Computed values

formula  symmetry  system  observed  method  remark  electron effective mass [m_0]
cubic ordered Cs0.5Rb0.5CdF3  #225  -1% uniaxial strain along [111]  -  DFT-PBE  -  0.42
w-boron nitride  -  -2.4% uniaxial strain along [1-100]  -  DFT-PBEsol  -  0.41
perovskite potassium trifluorozincate  -  -2% uniaxial strain along [001]  -  PBE+D3  -  0.82
Cd3MgSe3Te  P3m1  +1% uniaxial strain along [11-20]  -  DFT-PBEsol  -  0.08
Zn4SnSiO8  F-43m  -  -  DFT-PBEsol  -  0.24
trigonal Ga3P2As  #156  +1.5% shear strain between [11-20] and [0001]  -  DFT-PBEsol  doubtful  0.18
low quartz (silicon dioxide)  -  +1% biaxial strain in the (0001) plane  SiO2 (amorphous): electron mass = 0.5 m_e (film, tunnelling effective mass, thermally grown thin oxide, Fowler-Nordheim tunnelling)  LAK  -  0.49
tetragonal Pb3Zr2O7  #139  -  -  WC  -  0.40
CdSeMoO6  -  two-dimensional structure, +1.5% biaxial strain in its plane  -  WC  -  2.80
Sn3SiO8  P2  -  -  DFT-PBEsol  -  0.21
MgCdPb2O4  I4mm  -0.8% biaxial strain in the (001) plane  -  rVV10  doubtful: the gap is so narrow that the bands may be inverted  0.31
trigonal HfSnS4  #156  +2.25% shear strain between [1-100] and [11-20]  -  GLLB-SC  -  0.58